Calculated properties

1. KSbCl6 [C2/c]: r2SCAN+rVV10 shifted to the HSE06 gap refractive index in the long-wavelength limit 1.77, optical dielectric constant 3.15, index of refraction n for 589 nm light 1.82, long-wavelength birefringence 0.015, double refraction for 589 nm light 0.021, Abbe number Vd 21
2. Li2GeF6 [P321]: r2SCAN shifted to the HSE06 gap refractive index in the long-wavelength limit 1.41, optical dielectric constant 2.00, index of refraction n for 589 nm light 1.42, long-wavelength birefringence 0.010, double refraction for 589 nm light 0.010, Abbe number Vd 120
3. post-perovskite Fe2O3 [Cmcm]: r2SCAN+U shifted to the HSE06 gap refractive index in the long-wavelength limit 2.58, optical dielectric constant 6.65, index of refraction n for 589 nm light 2.83, long-wavelength birefringence 0.231, double refraction for 589 nm light 0.295, energy at which direct absorption first reaches 1 per micrometre 2.77 eV; vs measured: Fe2O3 (R-3c): refractive index = 3.01 (at 589 nm, 298 K); Fe2O3 (hematite, R-3c): size of the birefringence = 0.28 (at 589 nm, approximate); Fe2O3 (α, R-3c): electronic permittivity = 6.7 (along c, 298 K, infrared-active phonon modes)
4. Ca4Ti4O11 [Pm]: r2SCAN+U shifted to the HSE06 gap refractive index in the long-wavelength limit 2.75, optical dielectric constant 7.55, index of refraction n for 589 nm light 2.00, long-wavelength birefringence 0.643, double refraction for 589 nm light 0.219, energy at which direct absorption first reaches 1 per micrometre 0.99 eV
5. SrGe7P12 [R-3]: r2SCAN shifted to the HSE06 gap refractive index in the long-wavelength limit 3.39, optical dielectric constant 11.5, index of refraction n for 589 nm light 4.17, long-wavelength birefringence 0.178, double refraction for 589 nm light 0.398, energy at which direct absorption first reaches 1 per micrometre 1.72 eV
6. C16H16N4O4 [P-1]: r2SCAN+rVV10 shifted to the HSE06 gap refractive index in the long-wavelength limit 1.85, optical dielectric constant 3.41, index of refraction n for 589 nm light 1.91, long-wavelength birefringence 0.481, double refraction for 589 nm light 0.549, Abbe number Vd 18
7. Ba3Si4P6 [#11]: r2SCAN shifted to the HSE06 gap refractive index in the long-wavelength limit 2.93, optical dielectric constant 8.58, index of refraction n for 589 nm light 3.33, long-wavelength birefringence 0.165, double refraction for 589 nm light 0.172, energy at which direct absorption first reaches 1 per micrometre 1.98 eV
8. C3H5N9O4 [#11]: r2SCAN+rVV10 shifted to the HSE06 gap refractive index in the long-wavelength limit 1.96, optical dielectric constant 3.86, index of refraction n for 589 nm light 2.12, long-wavelength birefringence 0.898, double refraction for 589 nm light 1.171, energy at which direct absorption first reaches 1 per micrometre 2.63 eV
9. Tl2NaPSe4 [#121]: r2SCAN+rVV10 shifted to the HSE06 gap refractive index in the long-wavelength limit 2.74, optical dielectric constant 7.52, index of refraction n for 589 nm light 3.16, long-wavelength birefringence 0.146, double refraction for 589 nm light 0.255, energy at which direct absorption first reaches 1 per micrometre 1.93 eV
10. In2Ag2TeS3 [#5]: r2SCAN+rVV10 shifted to the HSE06 gap refractive index in the long-wavelength limit 2.63, optical dielectric constant 6.93, index of refraction n for 589 nm light 2.86, long-wavelength birefringence 0.052, double refraction for 589 nm light 0.108, energy at which direct absorption first reaches 1 per micrometre 1.43 eV
11. Na2CuZnF6 [P21/c]: r2SCAN shifted to the HSE06 gap refractive index in the long-wavelength limit 1.45, optical dielectric constant 2.11, index of refraction n for 589 nm light 1.46, long-wavelength birefringence 0.024, double refraction for 589 nm light 0.026, Abbe number Vd 53
12. InHgKCl6 [#163]: r2SCAN+rVV10 shifted to the HSE06 gap refractive index in the long-wavelength limit 1.77, optical dielectric constant 3.13, index of refraction n for 589 nm light 1.81, long-wavelength birefringence 0.024, double refraction for 589 nm light 0.027, Abbe number Vd 30
13. CuAsF5 [#15]: r2SCAN+rVV10 shifted to the HSE06 gap refractive index in the long-wavelength limit 1.59, optical dielectric constant 2.51, index of refraction n for 589 nm light 1.60, long-wavelength birefringence 0.158, double refraction for 589 nm light 0.174, Abbe number Vd 48
14. AuAgBaF6 [#5]: r2SCAN shifted to the HSE06 gap refractive index in the long-wavelength limit 1.88, optical dielectric constant 3.55, index of refraction n for 589 nm light 2.57, long-wavelength birefringence 0.489, double refraction for 589 nm light 1.846, energy at which direct absorption first reaches 1 per micrometre 2.01 eV
15. ScYO2Te [#11]: r2SCAN shifted to the HSE06 gap refractive index in the long-wavelength limit 2.45, optical dielectric constant 6.01, index of refraction n for 589 nm light 2.61, long-wavelength birefringence 0.155, double refraction for 589 nm light 0.210, energy at which direct absorption first reaches 1 per micrometre 3.12 eV
16. KNa3Au2Bi2 [Pm]: r2SCAN shifted to the HSE06 gap with spin–orbit coupling refractive index in the long-wavelength limit 4.00, optical dielectric constant 16.0, index of refraction n for 589 nm light 3.36, long-wavelength birefringence 1.972, double refraction for 589 nm light 0.854, energy at which direct absorption first reaches 1 per micrometre 0.72 eV